At the GW (G0W0 from PBEsol) level, Cs$_{2}$RbAsF$_{6}$ (No. 225) shows an absorption edge at α = 10 μm⁻¹ of 6.909 eV, a power reflection coefficient at 589 nm of 4.556 %, an optical constant n at 589 nm of 1.543, an absorption index k at 589 nm of 0.000, an optical constant n at 193 nm of 1.829 and an absorption index k at 193 nm of 0.000.